MS2 run on In2CuSrGe [I4mm] finished: DOS within ~0.2 eV of EF = 0.251 states/eV per atom
r2SCAN meta-GGA run on AgAuSb4 [P2/m] finished: DOS within ~0.2 eV of EF = 0.445 states/eV per atom
DFT (PBEsol) run on CuZr4Sc [P4/mmm] finished: DOS within ~0.2 eV of EF = 1.176 states/eV per atom, isotropically averaged Drude plasma energy = 3.197 eV, unscreened plasma energy in the basal plane = 3.608 eV, c-axis Drude plasma frequency = 2.152 eV, product of resistivity and electron mean free path, averaged over directions = 14.54 10⁻¹⁶ Ω m², (ρλ)_ab = 11.57 10⁻¹⁶ Ω m²
r2SCAN meta-GGA run on In2ZnLaAl [I-4m2], fixed MgLaZnIn2 cell finished: DOS within ~0.2 eV of EF = 0.447 states/eV per atom, isotropically averaged Drude plasma energy = 3.493 eV, unscreened plasma energy in the basal plane = 3.473 eV, c-axis Drude plasma frequency = 3.533 eV, product of resistivity and electron mean free path, averaged over directions = 23.71 10⁻¹⁶ Ω m², (ρλ)_ab = 24.67 10⁻¹⁶ Ω m²
vdW-DF-cx run on Ni2Sr2Si5Ge [Amm2], pressurized to 2 GPa finished: DOS within ~0.2 eV of EF = 0.309 states/eV per atom
HSE06+D3(BJ) run on 2H-TaS2 [P63/mmc] finished: DOS within ~0.2 eV of EF = 0.602 states/eV per atom
WC run on Zn2CuPd [P4/mmm] finished: DOS within ~0.2 eV of EF = 0.350 states/eV per atom, mean Fermi speed = 8.650 10⁵ m/s
SOGGA run on GaP [I4/m], pressurized to 1 GPa finished: DOS within ~0.2 eV of EF = 0.326 states/eV per atom